Simulation summary

InAu2Sb in #166
functional: PET-OMAD-S (machine-learned potential)
volume: 22.1 Å³ per atom

Lu4AlGa3C4 in #8
functional: DFT-HSE06
volume: 15.3 Å³ per atom